When Pd_Pt (site 3 of 3) in Pt₅Rh (space group P4/mmm) (substitution level 1/45) is calculated with r2SCAN meta-GGA, the lattice parameter a is 2.762 Å, the lattice constant c is 11.82 Å, the average distance from the dopant site to its 12 nearest neighbors is 2.758 Å and the change in cell volume per atom is -0.064 %.
When In3AlN2As2 (space group Cm) is calculated with r2SCAN meta-GGA, the lattice parameter a is 14.33 Å, the length of lattice vector b is 3.678 Å, the lattice constant c is 6.711 Å, the ρ is 5.789 g/cm3, the average nearest-neighbor distance is 2.216 Å and the ∠(a, c) of the conventional cell is 117.0 degrees.
When Fe substituting for Ni (site 1 of 2) in CoPt3Ni2Si6 (space group P4mm) (1 in 8) is calculated with r2SCAN meta-GGA, the lattice parameter a is 3.282 Å, the lattice constant c is 14.48 Å, the average distance from the dopant site to its 10 nearest neighbors is 2.522 Å and the change in cell volume per atom is -0.212 %.
When Ga_Hg in ordered Cd₀.₅Hg₀.₂₅Zn₀.₂₅Te (space group R3m) (substitution level 1/4) is calculated with r2SCAN meta-GGA, the lattice parameter a is 4.565 Å, the lattice constant c is 44.63 Å, the average distance from the dopant site to its 4 nearest neighbors is 2.718 Å and the change in cell volume per atom is -0.089 %.
When N_O (4-fold site) in Ni₂La₂O₅ (space group C2/c) (substitution level 1/20) is calculated with r2SCAN meta-GGA, the lattice parameter a is 7.825 Å, the length of lattice vector b is 7.719 Å, the lattice constant c is 7.461 Å, the average distance from the dopant site to its 2 nearest neighbors is 1.877 Å and the change in cell volume per atom is -0.813 %.
We ran HSE06 hybrid DFT on AlCu₂BSe₄ (space group I-4) and found that its lattice parameter a is 5.465 Å, its lattice constant c is 10.39 Å, its ρ is 5.143 g/cm3, its average nearest-neighbor distance is 2.207 Å and its min. internuclear distance is 2.077 Å.
When C substituting for Si (7-fold site) in Fe3Al2Si3 (space group P-1) (4.17% C) is calculated with HSE06 hybrid DFT, the lattice parameter a is 4.507 Å, the length of lattice vector b is 6.247 Å, the lattice constant c is 7.338 Å, the average distance from the dopant site to its 7 nearest neighbors is 2.275 Å and the change in cell volume per atom is -0.797 %.
We ran r2SCAN meta-GGA on FePt2Ni2 (space group R3m) and found that its lattice parameter a is 2.682 Å, its lattice constant c is 31.59 Å, its ρ is 14.26 g/cm3, its average nearest-neighbor distance is 2.562 Å and its min. internuclear distance is 2.466 Å.